When Ag2BeSiTe4 (space group I-4) is calculated with r²SCAN with spin–orbit coupling, the intrinsic a-axis conductivity per unit relaxation time (σa/τ) at T = 600 K is 8.7e-05 ×10¹⁸ per Ω m s, the intrinsic a-axis conductivity per unit relaxation time (σa/τ) at T = 900 K is 0.0064 ×10¹⁸ per Ω m s, the intrinsic c-axis conductivity normalised by the relaxation time τ at 600 K is 8.2e-05 ×10¹⁸ per Ω m s and the intrinsic c-axis conductivity normalised by the relaxation time τ at 900 K is 0.0055 ×10¹⁸ per Ω m s.
When Mn1 Ru1 Se2 (space group P-4m2) is calculated with r²SCAN+rVV10, the average on-site IFC (Mn) is 156 N/m, the average on-site IFC (Ru) is 205 N/m and the average on-site IFC (Se) is 139 N/m.